DFT results

r2SCAN+rVV10 shifted to the HSE06 gap predicts that Sr2Ca2Sb2O [I4/mmm] has a calculated energy difference ΔE (absorption onset minus band gap) of 0.12 eV, a direct optical absorption onset E_onset at 10 μm⁻¹ of 2.50 eV, a coefficient of direct absorption for 589 nm light of 4.9 per μm and an ideal solar cell efficiency η (thickness L = 0.5 μm, direct absorption) of 28.2 %.

r2SCAN+U+rVV10 predicts that CuMn3O8 [R-3m] has a calculated band gap of the insulating spin channel of 0.68 eV.

r2SCAN shifted to the HSE06 gap + SOC predicts that NH4KI2 [I41/amd] has a refractive index for 589 nm light polarised normal to the c axis of 1.76 and a n_c(589 nm) of 1.75.

r2SCAN+U predicts that Cs2CaMnF6 [Fm-3m] has a conduction-band density-of-states effective mass of 0.29 mₑ, an effective density of states in the conduction band at 300 K of 4e+18 per cm³, a splitting between the lowest CB and the next like-spin CB of 1.37 eV, an energy distance to the bottom of the conduction band of opposite spin of 0.43 eV, a hole eff. mass of 6.0 mₑ and a m*_DOS,h of 16 mₑ.